Simulation summary

Compound & Symmetry & Method & Remark & Result \\
\hline
GdBiTe3 & R3m & r2SCAN+rVV10 & - & elongation of the equilibrium crystal shape 1 \\
lanthanum stannate & P21/c & DFT (r2SCAN) & with most of the surface rearranged & elongation of the equilibrium crystal shape 1.06; flatness of the crystal's equilibrium form 1.107; largest {hkl} Wulff area fraction 23 %; average surface energy of the equilibrium crystal shape 0.84 J/m^2; formation energy at a particle size of 5 nm -2.516 eV atom⁻¹; Wadell sphericity of the Wulff polyhedron 0.94 \\
Hf2TcGa2 & P4/mbm & DFT (r2SCAN) & - & elongation of the equilibrium crystal shape 1.03; flatness of the crystal's equilibrium form 1; largest {hkl} Wulff area fraction 47 %; average surface energy of the equilibrium crystal shape 2.08 J/m^2; formation energy at a particle size of 5 nm -0.298 eV atom⁻¹; Wadell sphericity of the Wulff polyhedron 0.96 \\
ThSc2Co & Pnma & r2SCAN+rVV10 & - & elongation of the equilibrium crystal shape 1.03; flatness of the crystal's equilibrium form 1.08; largest {hkl} Wulff area fraction 20 %; average surface energy of the equilibrium crystal shape 1.503 J/m^2; formation energy at a particle size of 5 nm 0.127 eV atom⁻¹; Wadell sphericity of the Wulff polyhedron 0.97 \\
IrGe & Pnma & DFT (r2SCAN) & - & elongation of the equilibrium crystal shape 1.13; flatness of the crystal's equilibrium form 1.12; largest {hkl} Wulff area fraction 36 %; average surface energy of the equilibrium crystal shape 1.617 J/m^2; formation energy at a particle size of 5 nm -0.132 eV atom⁻¹; Wadell sphericity of the Wulff polyhedron 0.93 \\
Sc2Os5B4 & Pbam & DFT (r2SCAN) & - & elongation of the equilibrium crystal shape 1.04; flatness of the crystal's equilibrium form 1.19; largest {hkl} Wulff area fraction 37 %; average surface energy of the equilibrium crystal shape 2.463 J/m^2; formation energy at a particle size of 5 nm -0.293 eV atom⁻¹; Wadell sphericity of the Wulff polyhedron 0.93 \\
Sc2Ta2C3 & C2/m & DFT (r2SCAN) & - & elongation of the equilibrium crystal shape 1.1; flatness of the crystal's equilibrium form 1.05; largest {hkl} Wulff area fraction 62 %; average surface energy of the equilibrium crystal shape 1.895 J/m^2; formation energy at a particle size of 5 nm -0.499 eV atom⁻¹; Wadell sphericity of the Wulff polyhedron 0.83 \\
Ta4Nb2C5 & C2/m & DFT (r2SCAN) & - & elongation of the equilibrium crystal shape 1.03; flatness of the crystal's equilibrium form 1.002; largest {hkl} Wulff area fraction 67 %; average surface energy of the equilibrium crystal shape 1.94 J/m^2; formation energy at a particle size of 5 nm -0.491 eV atom⁻¹; Wadell sphericity of the Wulff polyhedron 0.81 \\
Ni3Cu & I4/mmm & DFT (r2SCAN) & - & elongation of the equilibrium crystal shape 1; flatness of the crystal's equilibrium form 1; average surface energy of the equilibrium crystal shape 2.11 J/m^2; formation energy at a particle size of 5 nm 0.224 eV atom⁻¹; Wadell sphericity of the Wulff polyhedron 0.92; proportion of the equilibrium crystal habit covered by {001} faces 4.9 % \\
Co2RuPb3 & Pmma & DFT (r2SCAN) & - & elongation of the equilibrium crystal shape 1.04; flatness of the crystal's equilibrium form 1.21; largest {hkl} Wulff area fraction 36 %; average surface energy of the equilibrium crystal shape 0.696 J/m^2; formation energy at a particle size of 5 nm 0.458 eV atom⁻¹; Wadell sphericity of the Wulff polyhedron 0.94 \\
Nb3Se2 & I4/mmm & r2SCAN+rVV10 & - & elongation of the equilibrium crystal shape 1; flatness of the crystal's equilibrium form 5.05; largest {hkl} Wulff area fraction 69 %; average surface energy of the equilibrium crystal shape 0.564 J/m^2; formation energy at a particle size of 5 nm -0.593 eV atom⁻¹; Wadell sphericity of the Wulff polyhedron 0.63 \\
Y4N3 & R-3m & DFT (r2SCAN) & - & elongation of the equilibrium crystal shape 1; flatness of the crystal's equilibrium form 1.099; average surface energy of the equilibrium crystal shape 1.14 J/m^2; formation energy at a particle size of 5 nm -1.485 eV atom⁻¹; Wadell sphericity of the Wulff polyhedron 0.85 \\
La2PI2 & P-3m1 & r2SCAN+D4 & - & elongation of the equilibrium crystal shape 1; flatness of the crystal's equilibrium form 6.01; largest {hkl} Wulff area fraction 73 %; formation energy at a particle size of 5 nm -1.751 eV atom⁻¹ \\
In2SnTe & I-42d & r2SCAN+rVV10 & - & elongation of the equilibrium crystal shape 1.08; flatness of the crystal's equilibrium form 1; largest {hkl} Wulff area fraction 36 %; average surface energy of the equilibrium crystal shape 0.514 J/m^2; formation energy at a particle size of 5 nm -0.055 eV atom⁻¹; Wadell sphericity of the Wulff polyhedron 0.96 \\
magnesium orthovanadate & C2/m & DFT (r2SCAN) & - & elongation of the equilibrium crystal shape 1.19; flatness of the crystal's equilibrium form 1.016; largest {hkl} Wulff area fraction 34 %; average surface energy of the equilibrium crystal shape 0.94 J/m^2; formation energy at a particle size of 5 nm -2.752 eV atom⁻¹; Wadell sphericity of the Wulff polyhedron 0.91 \\
BiSc4Se3 & Pmmm & r2SCAN+rVV10 & - & elongation of the equilibrium crystal shape 1.01; flatness of the crystal's equilibrium form 1.02; largest {hkl} Wulff area fraction 62 %; average surface energy of the equilibrium crystal shape 0.559 J/m^2; formation energy at a particle size of 5 nm -1.433 eV atom⁻¹; Wadell sphericity of the Wulff polyhedron 0.82 \\
Ba4Ga2O7 & P21/c & DFT (r2SCAN) & - & elongation of the equilibrium crystal shape 1.06; flatness of the crystal's equilibrium form 1.29; largest {hkl} Wulff area fraction 33 %; average surface energy of the equilibrium crystal shape 0.74 J/m^2; formation energy at a particle size of 5 nm -2.549 eV atom⁻¹; Wadell sphericity of the Wulff polyhedron 0.89 \\
Mn5Si3-type Y5Si3 & - & DFT (r2SCAN) & - & elongation of the equilibrium crystal shape 1; flatness of the crystal's equilibrium form 1.25; largest {hkl} Wulff area fraction 26 %; average surface energy of the equilibrium crystal shape 1.312 J/m^2; formation energy at a particle size of 5 nm -0.534 eV atom⁻¹; Wadell sphericity of the Wulff polyhedron 0.97 \\
Ca3Y & P4/nmm & r2SCAN+rVV10 & - & elongation of the equilibrium crystal shape 1; flatness of the crystal's equilibrium form 1.18; largest {hkl} Wulff area fraction 29 %; average surface energy of the equilibrium crystal shape 0.625 J/m^2; formation energy at a particle size of 5 nm 0.239 eV atom⁻¹; Wadell sphericity of the Wulff polyhedron 0.93 \\
CdRe2O8 & P-3m1 & DFT (r2SCAN) & - & elongation of the equilibrium crystal shape 1; flatness of the crystal's equilibrium form 2.48; largest {hkl} Wulff area fraction 47 %; average surface energy of the equilibrium crystal shape 0.17 J/m^2; formation energy at a particle size of 5 nm -1.683 eV atom⁻¹; proportion of the equilibrium crystal habit covered by {0001} faces 47 % \\
Cu2ZnSnTe2Se2 & C2 & r2SCAN+rVV10 & - & elongation of the equilibrium crystal shape 1.04; flatness of the crystal's equilibrium form 1.114; average surface energy of the equilibrium crystal shape 0.52 J/m^2; formation energy at a particle size of 5 nm -0.239 eV atom⁻¹; Wadell sphericity of the Wulff polyhedron 0.94 \\
ordered Hg0.2Cd0.8O & I4/m & DFT (r2SCAN) & - & elongation of the equilibrium crystal shape 1.05; flatness of the crystal's equilibrium form 1; average surface energy of the equilibrium crystal shape 0.64 J/m^2; formation energy at a particle size of 5 nm -0.972 eV atom⁻¹; Wadell sphericity of the Wulff polyhedron 0.81 \\
trilithium arsenide & P63/mmc & DFT (r2SCAN) & - & elongation of the equilibrium crystal shape 1.03; flatness of the crystal's equilibrium form 1; largest {hkl} Wulff area fraction 64 %; average surface energy of the equilibrium crystal shape 0.505 J/m^2; formation energy at a particle size of 5 nm -0.752 eV atom⁻¹; Wadell sphericity of the Wulff polyhedron 0.85 \\
MnCo2Al8 & Cmmm & DFT (r2SCAN) & with most of the surface rearranged & elongation of the equilibrium crystal shape 1.01; flatness of the crystal's equilibrium form 1.045; largest {hkl} Wulff area fraction 27 %; average surface energy of the equilibrium crystal shape 1.36 J/m^2; formation energy at a particle size of 5 nm 0.009 eV atom⁻¹; Wadell sphericity of the Wulff polyhedron 0.95 \\
La2Pt4ZnSi3 & P-4m2 & r2SCAN+rVV10 & - & elongation of the equilibrium crystal shape 1.04; flatness of the crystal's equilibrium form 1; average surface energy of the equilibrium crystal shape 1.486 J/m^2; formation energy at a particle size of 5 nm -0.909 eV atom⁻¹; Wadell sphericity of the Wulff polyhedron 0.96 \\
BiMg2VO6 & Cmcm & DFT (r2SCAN) & - & elongation of the equilibrium crystal shape 1.18; flatness of the crystal's equilibrium form 1.114; largest {hkl} Wulff area fraction 33 %; average surface energy of the equilibrium crystal shape 0.84 J/m^2; formation energy at a particle size of 5 nm -2.390 eV atom⁻¹; Wadell sphericity of the Wulff polyhedron 0.93 \\
La4ThN4 & R-3m & DFT (r2SCAN) & - & elongation of the equilibrium crystal shape 1; flatness of the crystal's equilibrium form 1.548; largest {hkl} Wulff area fraction 37 %; average surface energy of the equilibrium crystal shape 0.75 J/m^2; formation energy at a particle size of 5 nm -1.312 eV atom⁻¹; Wadell sphericity of the Wulff polyhedron 0.86 \\
Hf7N8 & P-1 & r2SCAN+rVV10 & - & elongation of the equilibrium crystal shape 1.02; flatness of the crystal's equilibrium form 1.04; largest {hkl} Wulff area fraction 29 %; average surface energy of the equilibrium crystal shape 1.93 J/m^2; formation energy at a particle size of 5 nm -1.778 eV atom⁻¹; Wadell sphericity of the Wulff polyhedron 0.84 \\
orthorhombic copper germanium selenide & - & DFT (r2SCAN) & - & elongation of the equilibrium crystal shape 1.04; flatness of the crystal's equilibrium form 1.121; average surface energy of the equilibrium crystal shape 0.34 J/m^2; formation energy at a particle size of 5 nm -0.231 eV atom⁻¹; Wadell sphericity of the Wulff polyhedron 0.88 \\
LiCoSn4 & I4/mcm & r2SCAN+rVV10 & - & elongation of the equilibrium crystal shape 1; flatness of the crystal's equilibrium form 1.2; largest {hkl} Wulff area fraction 25 %; average surface energy of the equilibrium crystal shape 0.79 J/m^2; formation energy at a particle size of 5 nm 0.034 eV atom⁻¹; Wadell sphericity of the Wulff polyhedron 0.97 \\
LaPd2Ge & Pnma & DFT (r2SCAN) & - & elongation of the equilibrium crystal shape 1.04; flatness of the crystal's equilibrium form 1.11; largest {hkl} Wulff area fraction 24 %; average surface energy of the equilibrium crystal shape 1.084 J/m^2; formation energy at a particle size of 5 nm -0.744 eV atom⁻¹; Wadell sphericity of the Wulff polyhedron 0.95 \\
Ba4Nb3O10 & I4/mmm & DFT (r2SCAN) & - & elongation of the equilibrium crystal shape 1; flatness of the crystal's equilibrium form 2.24; largest {hkl} Wulff area fraction 54 %; average surface energy of the equilibrium crystal shape 0.82 J/m^2; formation energy at a particle size of 5 nm -2.969 eV atom⁻¹; Wadell sphericity of the Wulff polyhedron 0.80 \\